{"compound": "Sc2SiGeO7", "space_group": "Cm", "method": "GW (G₀W₀@HSE06)", "computed VBM–CBM gap [eV]": 7.60}
{"compound": "In4GaAlP6", "space_group": "#156", "method": "PBEsol", "bulk modulus [GPa]": 71}
{"compound": "Na2MnSnCl6", "space_group": "R3", "method": "PBEsol", "formation energy from the elements [eV/atom]": -1.36}
{"compound": "Al2TeS4", "space_group": "#12", "method": "PET-MAD-S 1.6+D3(BJ) (machine-learned potential)", "bulk modulus [GPa]": 23}